Simulation summary

Within PBEsol, the (110) surface plane of orthorhombic Ag7Pt3 (No. 25) (6.9 Å film) is found to have a surface energy of 1.25 J/m².
Within PBEsol, trigonal Al6Cu2NiPt (No. 156) is found to have a density of states within about 0.4 eV of the Fermi level of 0.204 states/eV per atom.
cubic Ir4YSr (No. 216) was studied in r²SCAN, where its lattice constant a equals 7.613 Å.
Within HSE12s, Y incorporated on the Sn sublattice (Y_Sn) in A15 SnMo3 (No. 223) (1 in 8) is found to have a density of states within about 0.4 eV of the Fermi level of 0.468 states/eV per atom.
The (100) surface plane of orthorhombic SnAu (No. 62) (4.3 Å film) was studied in r²SCAN, where its work function equals 4.39 eV.
Al substituting for Ge in Cu2ZnGeTe4 (I-4) (1 in 5) was studied in PBEsol (remark: doubtful), where its substitution energy equals -0.94 eV.
The (10-10) surface of MgYRh (P-62m) (6.3 Å film) was studied in r²SCAN+SOC (remark: doubtful: it includes the strain energy of another functional's geometry), where its surface energy equals 1.27 J/m².
Ru incorporated on the Mg sublattice (Ru_Mg) in wurtzite magnesium telluride (No. 186) (1 in 18) was studied in PBEsol, where its net spin moment of the cell equals 2 μB and its largest spin moment on one atom equals 1.185 μB.
The (11-20) surface of NaLi4NBr2 (R-3m) (7.6 Å film) was studied in r²SCAN+D3(BJ)-ATM, where its surface energy equals 0.44 J/m².
Within rVV10, a 2D form of monoclinic SnMn2S6 (No. 12) (1 layer) is found to have a formation energy of -0.52 eV per atom.
Within r²SCAN+D3(BJ)-ATM, the (010) surface plane of monoclinic InScLa2O6 (No. 14) (5.7 Å film) (remark: doubtful) is found to have a surface energy of 1.35 J/m².
Within PBEsol, triclinic Mo2CuZnO8 (No. 2) is found to have a volume of 11.5 Å³ per atom.
Within r²SCAN+D3(BJ), trigonal Hf3S2SeTe3 (No. 157) is found to have a volume of 27.1 Å³ per atom.
Within PET-OMAD-S (machine-learned potential), tetragonal BiGaPt2Hf2 (No. 122) is found to have a volume of 20.7 Å³ per atom.
Within PBEsol, orthorhombic Rh10Ag2Ir3Fe (No. 25) (far pair) is found to have a density of states within about 0.4 eV of the Fermi level of 1.274 states/eV per atom, a spin polarisation near the Fermi level of -0.97 %, a largest spin moment on one atom of 3.070 μB and an interaction energy of the pair (negative for attraction) of 0.314 eV.
L12 Rh3Nb was studied in vdW-DF3-opt1 (remark: doubtful: it includes the strain energy of another functional's geometry), where its formation energy equals -0.55 eV per atom.
Within r²SCAN, the (010) surface plane of monoclinic Al2Cu2Ni (No. 8) (5.3 Å film) (remark: doubtful) is found to have a density of states within about 0.2 eV of the Fermi level of 0.364 states/eV per atom.
Within r²SCAN, the (11-20) surface plane of rhombohedral Ni2Co4Fe (No. 160) (4.9 Å film) is found to have a surface energy of 2.49 J/m².
Within BEEF-vdW, Ti5Ni5Ge6 (Pm) is found to have a density of states within about 0.4 eV of the Fermi level of 0.700 states/eV per atom.
monoclinic In2Zr8TiHf (No. 12) was studied in PET-OMat-S (machine-learned potential), where its shear modulus (Hill average) equals 28.75 GPa, its Young's modulus (Hill average) equals 77.65 GPa, its highest zone-centre vibration of the computed cell equals 180.8 cm⁻¹, its energy of mixing from HfZr4In and TiZr4In in the Cmmm structure equals 1.990 meV/atom, its Poisson's ratio (Hill average) equals 0.350 and its longitudinal speed of sound in a polycrystal equals 4.119 km/s.
Ag incorporated on the Pd sublattice (Ag_Pd) in trigonal In3Pd2 (No. 164) (1 in 12) was studied in HSE06, where its density of states within about 0.4 eV of the Fermi level equals 0.224 states/eV per atom.
When bulk BaCrO4 (Pnma) is measured, the band gap is 2.63 eV. Within HSE12, the (110) surface plane of tetragonal barium chromate (No. 141) (11.1 Å film) is found to have a calculated band gap of 4.40 eV.
Within r²SCAN, a neutral Fe vacancy (next to 4 Fe, 2 Ni and 6 Pt) in Fe6Pt5Ni (Immm) (36-atom cell, from the pure elements) (remark: doubtful: it includes the strain energy of another functional's geometry) is found to have a formation energy of 1.57 eV.
Within GAM, Ga incorporated on the Ge sublattice (Ga_Ge) (next to 2 Ge, 7 Si, 3 Ti and 2 Zr) in monoclinic Ti3ZrGe3Si5 (No. 3) (1 in 9) (remark: doubtful: it includes the strain energy of another functional's geometry) is found to have a substitution energy of 0.26 eV.
Within BLYP, cubic GaNa2KH6 (No. 225) (remark: doubtful: it includes the strain energy of another functional's geometry) is found to have an energy of mixing from K3GaH6 and Na3GaH6 in the Fm-3m structure of 105.8 meV/atom.
Nb6MoCr (I4/mmm) was studied in SevenNet-0 (machine-learned potential), where its shear modulus (Hill average) equals 10.30 GPa, its Young's modulus (Hill average) equals 30.37 GPa, its elastic constant C11 equals 215.5 GPa, its elastic constant C12 equals 209.4 GPa, its elastic constant C13 equals 172.9 GPa and its elastic constant C33 equals 222.9 GPa.
Sn incorporated on the vanadium sublattice (Sn_V) in a sheet of V2PtS6 (1 in 6) was studied in PBEsol (remark: doubtful), where its work function equals 5.73 eV.
The (110) surface plane of Heusler GaFe2Ti (8.1 Å film) was studied in r²SCAN, where its mean distance to the nearest neighbour equals 2.492 Å, its distance between the film's outermost nuclei equals 6.933 Å and its shortest distance between two atoms equals 2.476 Å.
Within MS0, a neutral missing Ga atom (V_Ga) (site 2 of 5) in trigonal Ga5InAs4Sb2 (No. 156) (36-atom cell) is found to have a calculated gap between filled and empty levels of 0.000 eV.
Within PBEsol, hexagonal NbScC2 (No. 194) is found to have a calculated band gap of 0.00 eV.
The (010) surface plane of orthorhombic PdMn2Sc3Ge3 (No. 38) (11.3 Å film) was studied in PBEsol (remark: not the ground state), where its density of states within about 0.2 eV of the Fermi level equals 0.835 states/eV per atom, its spin polarisation near the Fermi level equals -23.20 % and its largest spin moment on one atom equals 3.194 μB.
F incorporated on the Si sublattice (F_Si) (site 1 of 3) in orthorhombic barium disilicide (3.12% F) was studied in r²SCAN, where its net spin moment of the cell equals 1 μB.